Formula	Space group	Functional	Remark	ω_max(Γ) [cm-1]
Sr2LaTaO6	C2/m	r2SCAN meta-GGA	has imaginary modes; without LO-TO splitting	779
BaPaO₃	Pm3̄m	PBEsol+U	has imaginary modes; without LO-TO splitting	485
Na₃Ca₂TaO₆	Fddd	r2SCAN meta-GGA	without LO-TO splitting	683
BiGaTe	Cm	r2SCAN+rVV10	without LO-TO splitting	233
BaGaF₅	P2₁2₁2₁	r2SCAN meta-GGA	without LO-TO splitting	588
TlSbP2Se6	P21	r2SCAN+rVV10	without LO-TO splitting	507
Cu3Mo2O8(OH)2	P-1	r2SCAN meta-GGA	without LO-TO splitting	3602
Bi₂CuMnO₆	C2	r2SCAN+U	without LO-TO splitting	622
BaSnV₂O₈	C2/m	r2SCAN meta-GGA	without LO-TO splitting	960
RbVBr₃	P6₃cm	r2SCAN+U+rVV10	without LO-TO splitting	257
beta-strontium orthosilicate	P2₁/c	r2SCAN meta-GGA	without LO-TO splitting	970
sodium hexafluorostannate (Na₂SnF₆)	P4₂/mnm	r2SCAN meta-GGA	without LO-TO splitting	600
AgZnGaF₆	P3̄1c	r2SCAN meta-GGA	without LO-TO splitting	525
Co₃VSe₂S₂	Cmm2	r2SCAN meta-GGA	without LO-TO splitting	424
BaZnBi₂	I4/mmm	r2SCAN+rVV10	has imaginary modes; without LO-TO splitting	165
In₆IrO₁₂	R3̄	r2SCAN meta-GGA	without LO-TO splitting	730
CuMg2F6	P42/mnm	r2SCAN meta-GGA	without LO-TO splitting	560
praseodymium zirconate (Pr₂Zr₂O₇)	Fd3̄m	r2SCAN meta-GGA	without LO-TO splitting	745
TlSbH₂Cl₈	P1̄	r2SCAN+rVV10	without LO-TO splitting	2674
Rb₂ScSi₄O₁₀F	I4/m	r2SCAN meta-GGA	without LO-TO splitting	1143
LiB₆C	Amm2	r2SCAN meta-GGA	without LO-TO splitting	1501
C₁₈H₁₆MnN₅O₄	P1̄	r2SCAN+rVV10	without LO-TO splitting	3199
CrCoPt2	P4/mmm	r2SCAN meta-GGA	without LO-TO splitting	251
AgAl₃As₂Se₂	P4̄m2	r2SCAN meta-GGA	without LO-TO splitting	404